- HfPtPdCu (I-4m2): optB88-vdW calculated bandgap energy 0.00 eV
- K₂ScRuO₆ (Amm2, orthorhombic): HSE06 calculated bandgap energy 0.00 eV
- Zr2SSe2Te (Cm), -1.5% uniaxial strain along [010], other dimensions held: HSE06+D3(BJ) calculated bandgap energy 0.00 eV
- ordered GeZr$_{0.5}$Ti$_{0.5}$O$_{4}$ (Imm2), lattice parameters set to Hf$_{2}$ZrTiO$_{8}$ values: PBEsol calculated bandgap energy 1.03 eV
- TiCuCoAl (F$\bar{4}$3m), lattice parameters set to TiIrCoAl values: SCAN calculated bandgap energy 0.00 eV
- SrGaB$_{2}$S$_{6}$ (R$\bar{3}$): TM calculated bandgap energy 0.00 eV
- Ba$_{2}$CuO$_{3}$ (Immm), under uniaxial strain of +1% in the [001] direction: PBEsol+DMFT calculated bandgap energy 0.00 eV
- SrAuSi (P$\bar{6}$m2): HSE06 calculated bandgap energy 0.00 eV